According to DFT-r2SCAN, L12 TiIr3 has a spin polarisation of the current, negative for the minority spin of 0.00 %, a lowest plasma frequency of any direction of 5.88 eV, a highest plasma frequency of any direction of 5.88 eV, a resistivity times mean free path of 8.1 10⁻¹⁶ Ω m², a resistivity times mean free path, along the best axis of 8.1 10⁻¹⁶ Ω m² and a resistivity times mean free path, along the worst axis of 8.1 10⁻¹⁶ Ω m².
At the DFT-r2SCAN level, Ho2Rh3In (P-3m1) shows a spin polarisation of the current, negative for the minority spin of 0.00 %, a lowest plasma frequency of any direction of 3.01 eV, a highest plasma frequency of any direction of 3.09 eV, a resistivity times mean free path of 26.7 10⁻¹⁶ Ω m², a resistivity times mean free path, along the best axis of 26.2 10⁻¹⁶ Ω m² and a resistivity times mean free path, along the worst axis of 27.6 10⁻¹⁶ Ω m².
According to DFT-r2SCAN, LuCu4Al8 (I4/mmm) has a spin polarisation of the current, negative for the minority spin of 0.00 %, a lowest plasma frequency of any direction of 4.43 eV, a highest plasma frequency of any direction of 4.61 eV, a resistivity times mean free path of 17.2 10⁻¹⁶ Ω m², a resistivity times mean free path, along the best axis of 15.9 10⁻¹⁶ Ω m² and a resistivity times mean free path, along the worst axis of 17.8 10⁻¹⁶ Ω m².
According to DFT-r2SCAN, Ni5Al6 (P-3m1) has a spin polarisation of the current, negative for the minority spin of 0.00 %, a lowest plasma frequency of any direction of 4.36 eV, a highest plasma frequency of any direction of 5.64 eV, a resistivity times mean free path of 10.9 10⁻¹⁶ Ω m², a resistivity times mean free path, along the best axis of 9.8 10⁻¹⁶ Ω m² and a resistivity times mean free path, along the worst axis of 13.8 10⁻¹⁶ Ω m².
At the DFT-r2SCAN level, Mg2Co3Si (R-3m) shows a spin polarisation of the current, negative for the minority spin of 0.00 %, a lowest plasma frequency of any direction of 3.06 eV, a highest plasma frequency of any direction of 3.09 eV, a resistivity times mean free path of 16.4 10⁻¹⁶ Ω m², a resistivity times mean free path, along the best axis of 16.1 10⁻¹⁶ Ω m² and a resistivity times mean free path, along the worst axis of 17.0 10⁻¹⁶ Ω m².
At the DFT-r2SCAN level, full-Heusler Co2MnAl shows a spin polarisation of the current, negative for the minority spin of 52 %, a lowest plasma frequency of any direction of 2.24 eV, a highest plasma frequency of any direction of 2.24 eV, a resistivity times mean free path of 26.3 10⁻¹⁶ Ω m², a resistivity times mean free path, along the best axis of 26.3 10⁻¹⁶ Ω m² and a resistivity times mean free path, along the worst axis of 26.3 10⁻¹⁶ Ω m².
According to DFT-r2SCAN, Ir3Si (I4/mcm) has a spin polarisation of the current, negative for the minority spin of 0.00 %, a lowest plasma frequency of any direction of 2.44 eV, a highest plasma frequency of any direction of 2.82 eV, a resistivity times mean free path of 19.4 10⁻¹⁶ Ω m², a resistivity times mean free path, along the best axis of 18.4 10⁻¹⁶ Ω m² and a resistivity times mean free path, along the worst axis of 19.9 10⁻¹⁶ Ω m².
At the DFT-r2SCAN level, FeCo4Al3 (P4/mmm) shows a spin polarisation of the current, negative for the minority spin of 55 %, a lowest plasma frequency of any direction of 3.66 eV, a highest plasma frequency of any direction of 3.92 eV, a resistivity times mean free path of 18.8 10⁻¹⁶ Ω m², a resistivity times mean free path, along the best axis of 18.1 10⁻¹⁶ Ω m² and a resistivity times mean free path, along the worst axis of 20.5 10⁻¹⁶ Ω m².
According to DFT-r2SCAN, MnIr2Zn (Fm-3m) has a spin polarisation of the current, negative for the minority spin of 0.00 %, a lowest plasma frequency of any direction of 4.13 eV, a highest plasma frequency of any direction of 4.13 eV, a resistivity times mean free path of 12.5 10⁻¹⁶ Ω m², a resistivity times mean free path, along the best axis of 12.5 10⁻¹⁶ Ω m² and a resistivity times mean free path, along the worst axis of 12.5 10⁻¹⁶ Ω m².
At the DFT-r2SCAN level, BaPdAl4 (Pmma) shows a spin polarisation of the current, negative for the minority spin of 0.00 %, a lowest plasma frequency of any direction of 2.92 eV, a highest plasma frequency of any direction of 3.69 eV, a resistivity times mean free path of 27.1 10⁻¹⁶ Ω m², a resistivity times mean free path, along the best axis of 21.0 10⁻¹⁶ Ω m² and a resistivity times mean free path, along the worst axis of 34.0 10⁻¹⁶ Ω m².
According to DFT-r2SCAN, Mn3Co4Al (Im-3m) has a spin polarisation of the current, negative for the minority spin of 88 %, a lowest plasma frequency of any direction of 4.04 eV, a highest plasma frequency of any direction of 4.04 eV, a resistivity times mean free path of 12.0 10⁻¹⁶ Ω m², a resistivity times mean free path, along the best axis of 12.0 10⁻¹⁶ Ω m² and a resistivity times mean free path, along the worst axis of 12.0 10⁻¹⁶ Ω m².
According to DFT-r2SCAN, ThCr2Si2-type YIr2Si2 has a spin polarisation of the current, negative for the minority spin of 0.00 %, a lowest plasma frequency of any direction of 3.86 eV, a highest plasma frequency of any direction of 5.47 eV, a resistivity times mean free path of 16.9 10⁻¹⁶ Ω m², a resistivity times mean free path, along the best axis of 12.1 10⁻¹⁶ Ω m² and a resistivity times mean free path, along the worst axis of 21.1 10⁻¹⁶ Ω m².
According to DFT-r2SCAN, Ni2InGe (P21/m) has a spin polarisation of the current, negative for the minority spin of 0.00 %, a lowest plasma frequency of any direction of 4.93 eV, a highest plasma frequency of any direction of 7.23 eV, a resistivity times mean free path of 10.6 10⁻¹⁶ Ω m², a resistivity times mean free path, along the best axis of 7.4 10⁻¹⁶ Ω m² and a resistivity times mean free path, along the worst axis of 15.6 10⁻¹⁶ Ω m².
According to DFT-r2SCAN, MnCo3Ge2 (P-3m1) has a spin polarisation of the current, negative for the minority spin of 87 %, a lowest plasma frequency of any direction of 3.98 eV, a highest plasma frequency of any direction of 4.74 eV, a resistivity times mean free path of 14.3 10⁻¹⁶ Ω m², a resistivity times mean free path, along the best axis of 12.7 10⁻¹⁶ Ω m² and a resistivity times mean free path, along the worst axis of 18.9 10⁻¹⁶ Ω m².
According to DFT-r2SCAN, La4PtCu3 (Pm) has a spin polarisation of the current, negative for the minority spin of 0.00 %, a lowest plasma frequency of any direction of 2.65 eV, a highest plasma frequency of any direction of 2.99 eV, a resistivity times mean free path of 19.3 10⁻¹⁶ Ω m², a resistivity times mean free path, along the best axis of 16.5 10⁻¹⁶ Ω m² and a resistivity times mean free path, along the worst axis of 24.5 10⁻¹⁶ Ω m².
At the DFT-r2SCAN level, TaCo2Al5 (I4/mmm) shows a spin polarisation of the current, negative for the minority spin of 0.00 %, a lowest plasma frequency of any direction of 1.74 eV, a highest plasma frequency of any direction of 2.00 eV, a resistivity times mean free path of 57.2 10⁻¹⁶ Ω m², a resistivity times mean free path, along the best axis of 44.6 10⁻¹⁶ Ω m² and a resistivity times mean free path, along the worst axis of 66.7 10⁻¹⁶ Ω m².
At the DFT-r2SCAN level, Ni2ZrGe (P6_3/mmc) shows a spin polarisation of the current, negative for the minority spin of 16 %, a lowest plasma frequency of any direction of 2.08 eV, a highest plasma frequency of any direction of 4.14 eV, a resistivity times mean free path of 15.7 10⁻¹⁶ Ω m², a resistivity times mean free path, along the best axis of 12.9 10⁻¹⁶ Ω m² and a resistivity times mean free path, along the worst axis of 28.4 10⁻¹⁶ Ω m².
According to DFT-r2SCAN, Co2HfGa (Fm-3m) has a spin polarisation of the current, negative for the minority spin of 0.00 %, a lowest plasma frequency of any direction of 3.87 eV, a highest plasma frequency of any direction of 3.87 eV, a resistivity times mean free path of 19.2 10⁻¹⁶ Ω m², a resistivity times mean free path, along the best axis of 19.2 10⁻¹⁶ Ω m² and a resistivity times mean free path, along the worst axis of 19.2 10⁻¹⁶ Ω m².
According to DFT-r2SCAN, FeCoSi (P-3m1) has a spin polarisation of the current, negative for the minority spin of 100 %, a lowest plasma frequency of any direction of 3.75 eV, a highest plasma frequency of any direction of 5.13 eV, a resistivity times mean free path of 15.0 10⁻¹⁶ Ω m², a resistivity times mean free path, along the best axis of 13.0 10⁻¹⁶ Ω m² and a resistivity times mean free path, along the worst axis of 21.8 10⁻¹⁶ Ω m².
According to DFT-r2SCAN, D022 VAl3 has a spin polarisation of the current, negative for the minority spin of 0.00 %, a lowest plasma frequency of any direction of 1.10 eV, a highest plasma frequency of any direction of 1.31 eV, a resistivity times mean free path of 90.3 10⁻¹⁶ Ω m², a resistivity times mean free path, along the best axis of 66.1 10⁻¹⁶ Ω m² and a resistivity times mean free path, along the worst axis of 110.6 10⁻¹⁶ Ω m².
According to DFT-r2SCAN, ThCr2Si2-type SmCo2Si2 has a spin polarisation of the current, negative for the minority spin of 0.00 %, a lowest plasma frequency of any direction of 3.42 eV, a highest plasma frequency of any direction of 5.12 eV, a resistivity times mean free path of 14.8 10⁻¹⁶ Ω m², a resistivity times mean free path, along the best axis of 10.5 10⁻¹⁶ Ω m² and a resistivity times mean free path, along the worst axis of 18.5 10⁻¹⁶ Ω m².
According to DFT-r2SCAN, MnIr3 (P6_3/mmc) has a spin polarisation of the current, negative for the minority spin of 0.00 %, a lowest plasma frequency of any direction of 2.74 eV, a highest plasma frequency of any direction of 3.74 eV, a resistivity times mean free path of 13.2 10⁻¹⁶ Ω m², a resistivity times mean free path, along the best axis of 9.0 10⁻¹⁶ Ω m² and a resistivity times mean free path, along the worst axis of 17.1 10⁻¹⁶ Ω m².
At the DFT-r2SCAN level, TiCu3Al2 (P-3m1) shows a spin polarisation of the current, negative for the minority spin of 0.00 %, a lowest plasma frequency of any direction of 4.29 eV, a highest plasma frequency of any direction of 6.17 eV, a resistivity times mean free path of 10.1 10⁻¹⁶ Ω m², a resistivity times mean free path, along the best axis of 7.2 10⁻¹⁶ Ω m² and a resistivity times mean free path, along the worst axis of 12.8 10⁻¹⁶ Ω m².
According to DFT-r2SCAN, TiW8 (I4/mmm) has a spin polarisation of the current, negative for the minority spin of 0.00 %, a lowest plasma frequency of any direction of 5.66 eV, a highest plasma frequency of any direction of 5.94 eV, a resistivity times mean free path of 13.1 10⁻¹⁶ Ω m², a resistivity times mean free path, along the best axis of 12.0 10⁻¹⁶ Ω m² and a resistivity times mean free path, along the worst axis of 13.7 10⁻¹⁶ Ω m².
At the DFT-r2SCAN level, Li2MgAl5 (I4/mmm) shows a spin polarisation of the current, negative for the minority spin of 0.00 %, a lowest plasma frequency of any direction of 7.36 eV, a highest plasma frequency of any direction of 7.99 eV, a resistivity times mean free path of 9.2 10⁻¹⁶ Ω m², a resistivity times mean free path, along the best axis of 8.8 10⁻¹⁶ Ω m² and a resistivity times mean free path, along the worst axis of 10.1 10⁻¹⁶ Ω m².
At the DFT-r2SCAN level, Sc2Rh3Ga (P-3m1) shows a spin polarisation of the current, negative for the minority spin of 0.00 %, a lowest plasma frequency of any direction of 2.00 eV, a highest plasma frequency of any direction of 2.06 eV, a resistivity times mean free path of 52.4 10⁻¹⁶ Ω m², a resistivity times mean free path, along the best axis of 52.2 10⁻¹⁶ Ω m² and a resistivity times mean free path, along the worst axis of 53.0 10⁻¹⁶ Ω m².
According to DFT-r2SCAN, MnIr2 (Cm) has a spin polarisation of the current, negative for the minority spin of 0.00 %, a lowest plasma frequency of any direction of 2.06 eV, a highest plasma frequency of any direction of 4.56 eV, a resistivity times mean free path of 14.7 10⁻¹⁶ Ω m², a resistivity times mean free path, along the best axis of 9.8 10⁻¹⁶ Ω m² and a resistivity times mean free path, along the worst axis of 29.8 10⁻¹⁶ Ω m².
According to DFT-r2SCAN, LuRh7 (Fm-3m) has a spin polarisation of the current, negative for the minority spin of 0.00 %, a lowest plasma frequency of any direction of 6.74 eV, a highest plasma frequency of any direction of 6.74 eV, a resistivity times mean free path of 6.2 10⁻¹⁶ Ω m², a resistivity times mean free path, along the best axis of 6.2 10⁻¹⁶ Ω m² and a resistivity times mean free path, along the worst axis of 6.2 10⁻¹⁶ Ω m².
According to DFT-r2SCAN, CaAl3 (P6_3/mmc) has a spin polarisation of the current, negative for the minority spin of 0.00 %, a lowest plasma frequency of any direction of 4.07 eV, a highest plasma frequency of any direction of 4.48 eV, a resistivity times mean free path of 16.5 10⁻¹⁶ Ω m², a resistivity times mean free path, along the best axis of 15.7 10⁻¹⁶ Ω m² and a resistivity times mean free path, along the worst axis of 16.9 10⁻¹⁶ Ω m².
At the DFT-r2SCAN level, δ-Ni2Si shows a spin polarisation of the current, negative for the minority spin of 0.00 %, a lowest plasma frequency of any direction of 4.16 eV, a highest plasma frequency of any direction of 4.51 eV, a resistivity times mean free path of 11.6 10⁻¹⁶ Ω m², a resistivity times mean free path, along the best axis of 10.5 10⁻¹⁶ Ω m² and a resistivity times mean free path, along the worst axis of 12.9 10⁻¹⁶ Ω m².
According to DFT-r2SCAN, LuMn6Al6 (Imm2) has a spin polarisation of the current, negative for the minority spin of 0.00 %, a lowest plasma frequency of any direction of 1.65 eV, a highest plasma frequency of any direction of 2.13 eV, a resistivity times mean free path of 33.5 10⁻¹⁶ Ω m², a resistivity times mean free path, along the best axis of 24.4 10⁻¹⁶ Ω m² and a resistivity times mean free path, along the worst axis of 41.5 10⁻¹⁶ Ω m².
According to DFT-r2SCAN, Sc2Rh3In (P-3m1) has a spin polarisation of the current, negative for the minority spin of 0.00 %, a lowest plasma frequency of any direction of 2.07 eV, a highest plasma frequency of any direction of 2.17 eV, a resistivity times mean free path of 45.7 10⁻¹⁶ Ω m², a resistivity times mean free path, along the best axis of 43.9 10⁻¹⁶ Ω m² and a resistivity times mean free path, along the worst axis of 49.8 10⁻¹⁶ Ω m².